First-principles data

Pb3S2Se (#71) by r2SCAN -> calculated lowest direct band-gap energy E_dir 0.663 eV
TlCu3Se2 (thallium copper selenide) (#12) by optPBE-vdW -> calculated lowest direct band-gap energy E_dir 0.307 eV
RbKAuAs (rubidium potassium gold arsenide) (#40), (110) surface, 4.9 Å slab by vdW-DF3-opt1 -> calculated lowest direct band-gap energy E_dir 0.203 eV
BiF3 (bismuth fluoride) (#63), (100) surface, 9.5 Å slab by PBEsol -> calculated lowest direct band-gap energy E_dir 4.656 eV
NaPSe3(110) (#12), 12.0 Å slab by HSEsol -> calculated lowest direct band-gap energy E_dir 2.305 eV
K2PtH4 (P42/mnm), (100) surface, 11.1 Å film by HISS -> calculated lowest direct band-gap energy E_dir 4.551 eV
Hf2TiSiC4(11-20) (#156), 8.5 Å slab by r2SCAN+D3(BJ)+SOC -> calculated lowest direct band-gap energy E_dir 1.094 eV
ordered W0.5Mo0.5S0.5Se1.5 (#26), free-standing 2D crystal, 1-layer slab by r2SCAN+D3(BJ) -> calculated lowest direct band-gap energy E_dir 1.684 eV
Hf2Pt2InSb (hafnium platinum indium antimonide) (#122), (110) surface, 4.5 Å slab by HSE06 -> calculated lowest direct band-gap energy E_dir 0.322 eV
CaAl2O4 (calcium aluminum oxide) (#11), (010) surface, 3.8 Å slab by HSEsol -> calculated lowest direct band-gap energy E_dir 5.306 eV
CaBiO2I (I4mm), (100) surface, 6.0 Å film by HSE06 -> calculated lowest direct band-gap energy E_dir 1.400 eV
CaGeO3 perovskite(001) (#62), 5.3 Å slab by vdW-DF -> calculated lowest direct band-gap energy E_dir 2.509 eV
thortveitite-type Sc2Ge2O7 by HSE06 -> calculated lowest direct band-gap energy E_dir 6.402 eV
SrCuInSe3 (strontium copper indium selenide) (#11), (010) surface, 10.1 Å slab by HSE06 -> calculated lowest direct band-gap energy E_dir 2.045 eV
Ag2GeS2Te (Imm2), (010) surface, 17.8 Å film by PBEsol+D3(BJ) -> calculated lowest direct band-gap energy E_dir 0.180 eV
Sr2Zn3O5, (010) film, about 8 Å thick (on the ordered crystal's own axes), with Mg for the outermost Zn by HSE06 -> calculated lowest direct band-gap energy E_dir 3.369 eV